C at the Sb position in tetragonal Pt4ZrHf2Sb4 in I-42m (site 4e at 0 0 0.27, in the growth that favours it most) was studied in r2SCAN with HSE06 band edges, where its formation energy with Fermi level at valence band top (charge +1) equals 5.64 eV, its formation energy with Fermi level at valence band top (charge 0) equals 6.04 eV and its formation energy with Fermi level at valence band top (charge -1) equals 6.70 eV.
Within HSE06 hybrid DFT, a (110) slab of orthorhombic CrMgCa2N4 in Pmn2_1 (terminated by Mg over CaN, from the bulk band edges) is found to have an electron affinity of 0.41 eV.
H in an interstitial position in tetragonal BeZn4S5 in I-4m2 was studied in DD-RSH-CAM, where its transition level above valence band (+1/-1) equals 2.63 eV and its transition level below conduction band (+1/-1) equals 1.83 eV.
H in an interstitial position in monoclinic AgCaSbTe3 in P2_1/m was studied in r2SCAN+rVV10 with HSE06 band edges, where its transition level above valence band (+1/-1) equals 0.70 eV and its transition level below conduction band (+1/-1) equals 0.52 eV.